GGA-PBEsol predicts that intermetallic Zr6Mo (space group #148) has a volume of 20.9 Å³/atom. HSE06+D3(BJ) predicts that C13H6F4O4Te (space group #19) has a volume of 11.6 Å³/atom.